Calculated properties

According to r2SCAN0, Mo4S6TeSe (space group P1) (remark: doubtful: it includes the strain energy of another functional's geometry) has an energy relative to the composition-weighted average of Mo$_{2}$S$_{3}$Te and Mo$_{2}$S$_{3}$Se in their Cm forms of -0.264 meV/atom.